DFT results

Task: estimate the PBEsol result for Ag14MnAu (P-1, No. 2).
Answer: formation energy 0.03 eV per atom

Task: estimate the PBEsol result for Ta5NbRh2 (P-4m2, No. 115).
Answer: near-Fermi-level density of states (DOS, window half-width ≈ 0.4 eV) 0.711 states/eV per atom

Task: estimate the PET-OMat-S (machine-learned potential) result for Al2AsSb (R-3m, No. 166).
Answer: compression modulus 65 GPa

Q: What does HSE06 give for the (010) surface plane of IrPTe (Pmn2_1, No. 31) (9.8 Å thick film)?
A: The theoretical energy gap is 0.00 eV.

Task: estimate the rVV10 result for neutral interstitial H in Pd2S3 (Pmmn, No. 59) (supercell of 30 atoms, under palladium-rich conditions).
Answer: formation energy E_f 0.81 eV

Q: What does PBEsol give for a neutral Si-on-Ge antisite (site 3 of 6) in SnGe3Si (Imm2) (30-atom cell)?
A: The near-Fermi-level density of states (DOS, window half-width ≈ 0.4 eV) is 0.067 states/eV per atom.

Task: estimate the PBEsol result for the (110) surface plane of IrNi3 (P4/mmm, No. 123) (9.2 Å thick film).
Answer: near-Fermi-level density of states (DOS, window half-width ≈ 0.2 eV) 1.714 states/eV per atom, spin polarization near the Fermi level -19.45 % and highest spin magnetic moment among all atomic sites 0.579 μ_B

Task: estimate the r2SCAN+SOC result for a Hf-for-vanadium substitution in Ta5VSn2 (P-4m2, No. 115) (1-in-4 replacement).
Answer: energy of substitution -0.15 eV